{"formula": "isolated neutral Xe–Tl atom pair", "case": "lowest electronic state found, relative to the separate atoms", "xc": "scalar-relativistic r2SCAN", "remark": "not checked against measurements; lacks spin-orbit coupling, which matters here", "energy relative to the separated atoms at R = 2 Å [eV]": 9.616, "energy relative to the separated atoms at R = 2.2 Å [eV]": 4.989, "energy relative to the separated atoms at R = 2.4 Å [eV]": 2.555, "energy relative to the separated atoms at R = 2.6 Å [eV]": 1.261, "energy relative to the separated atoms at R = 2.8 Å [eV]": 0.579, "energy relative to the separated atoms at R = 3 Å [eV]": 0.228}
{"formula": "isolated neutral Rb–Os atom pair", "case": "lowest electronic state found, relative to the separate atoms", "xc": "scalar-relativistic r2SCAN", "remark": "not checked against measurements; lacks spin-orbit coupling, which matters here", "energy relative to the separated atoms at R = 1.1 Å [eV]": 143.6, "energy relative to the separated atoms at R = 1.2 Å [eV]": 91.33, "energy relative to the separated atoms at R = 1.3 Å [eV]": 58.58, "energy relative to the separated atoms at R = 1.4 Å [eV]": 37.68, "energy relative to the separated atoms at R = 1.5 Å [eV]": 24.01, "energy relative to the separated atoms at R = 1.6 Å [eV]": 14.95}
{"formula": "isolated neutral Sr–Mo atom pair", "case": "lowest electronic state found, relative to the separate atoms", "xc": "scalar-relativistic r2SCAN", "remark": "not checked against measurements; the basis may hold a barely bound electron too tightly", "energy relative to the separated atoms at R = 0.35 Å [eV]": 6578.8}
{"formula": "isolated neutral Tc–Ba atom pair", "case": "lowest electronic state found, relative to the separate atoms", "xc": "scalar-relativistic PBE0", "remark": "not checked against measurements", "energy relative to the separated atoms at R = 1.4 Å [eV]": 43.45, "energy relative to the separated atoms at R = 1.5 Å [eV]": 26.52, "energy relative to the separated atoms at R = 1.6 Å [eV]": 15.59, "energy relative to the separated atoms at R = 1.8 Å [eV]": 4.207, "energy relative to the separated atoms at R = 2 Å [eV]": 0.144, "energy relative to the separated atoms at R = 2.2 Å [eV]": -1.312}